Computed values

- CaAg<sub>2</sub>NpCl<sub>8</sub> in P2/m, #10: r²SCAN+rVV10 convex hull distance ΔE<sub>hull</sub> 32 meV per atom, atomization energy per atom 3.81 eV per atom, theoretical density 4.06 g cm⁻³, SOC-corrected formation energy -1.808 eV per atom
- lead indium tantalate in C2/m, #12: r²SCAN electron band mass 0.34 m₀